First-principles data

Calculations on monoclinic Se3 Sr1 [P21, monoclinic] with r2SCAN+rVV10 yield a nearest-neighbour spacing d(Se–Se) of 2.42 Å and a shortest Sr–Se bond length of 3.01 Å.

With r2SCAN, we obtain for monoclinic Cd2 Nb1 O6 Sc1 [P21/c, monoclinic] an effective mass of holes at 12° to the a-axis of 3.9 m_e, a mh* (∥ b) of 5.1 m_e and an effective mass of holes at 12° to the ab-plane normal of 7.8 m_e.